* CaCu$_{4}$LaNi$_{6}$ [P6/mmm, no. 191]: GGA-PBEsol K$_{0}$ 137 GPa
* TaCoB2 [Pnma]: r²SCAN K$_{0}$ 314 GPa